DFT results

tetragonal ReAlSn (I4mm) by r2SCAN → formation energy -0.03 eV/atom
CsRbAu2H6 (I-4m2) by r²SCAN+D3(BJ) → formation energy -0.25 eV/atom
orthorhombic Ta2VGe6 (C222) by SevenNet-l3i5 (machine-learned potential) → formation energy -0.19 eV/atom
K2RhO2F (P-3m1) by RPA@r²SCAN → formation energy -1.76 eV/atom
hexagonal zinc sulfide (P6_222) by rVV10 → formation energy -0.74 eV/atom [experimental value: ZnS (sphalerite, F-43m): formation enthalpy = -1.068 eV/atom (298 K)]
BaIn2O4 (P21/m) by r2SCAN → formation energy -2.17 eV/atom
AgTl4AlSe8 (P-42m) by SevenNet-l3i5 (machine-learned potential) → formation energy -0.29 eV/atom
Zn3HgS3Se (Amm2) by r2SCAN → formation energy -0.76 eV/atom
rhombohedral Pb3SnS4 (R-3m) by BEEF-vdW → formation energy -0.60 eV/atom
KSeO2Br (P21/m) by r2SCAN → formation energy -1.23 eV/atom
tetragonal Sc2LaNi (P4mm) by PET-OMat-S (machine-learned potential) → formation energy -0.11 eV/atom
HfAuPtZn (F-43m) by SOGGA11 → formation energy -0.70 eV/atom
orthorhombic In2STe2 (Imm2) by SCAN+rVV10 → formation energy -0.45 eV/atom
KNa2Au3SbAs (R3m) by LDA → formation energy -0.38 eV/atom
LaAgSeS (P3m1) by r2SCAN → formation energy -1.54 eV/atom
monoclinic Ba2SrAu3O6 (C2/m) by HSE06 → formation energy -1.23 eV/atom
orthorhombic ordered NiGe0.5Si0.5 (Pmc2_1) by HSE06 → formation energy -0.41 eV/atom
pyrite-type zinc diselenide by HSE06 (remark: doubtful: it includes the strain energy of another functional's geometry) → formation energy -0.44 eV/atom
tetragonal NaK2Br3 (I4/mmm) by LDA → formation energy -2.14 eV/atom
monoclinic Pt3S2Se4 (Cm) by BEEF-vdW (remark: doubtful: it relaxed to a cell whose proportions differ from the given one's by over 8%) → formation energy -0.35 eV/atom
ZnCd4S2Te3 (R3m) by r2SCAN → formation energy -0.64 eV/atom
tetragonal ZnLa2 (P4/mmm) by LDA (remark: doubtful: it includes the strain energy of another functional's geometry) → formation energy -0.17 eV/atom
monoclinic In2Al (C2/m) by LDA (remark: doubtful: it includes the strain energy of another functional's geometry) → formation energy 0.11 eV/atom
rhombohedral Sn3Si4C3 (R3m) by r2SCAN → formation energy 0.60 eV/atom
rhombohedral In3Al2AsSb4 (R3m) by PET-OMat-S (machine-learned potential) → formation energy -0.14 eV/atom
tetragonal YCoGa5 (P4/mmm) by MACE-MPA-0 (machine-learned potential) → formation energy -0.48 eV/atom
MgK2ZnH6 (Fm-3m) by MS-PBEl → formation energy -0.13 eV/atom
rhombohedral Cd5S3SeTe (R3m) by HSE06 → formation energy -0.71 eV/atom
rhombohedral MgLu2SiO6 (R-3) by r²SCAN+D3(BJ) → formation energy -3.44 eV/atom
monoclinic ordered Sn0.375Si0.375Ge0.25 (Cm) by LDA → formation energy 0.13 eV/atom
Rb2CaZnF6 (Fm-3m) by PBEsol → formation energy -3.01 eV/atom
tetragonal calcium magnesium silicide (P4/nmm) by PET-OMAD-S (machine-learned potential) → formation energy -0.44 eV/atom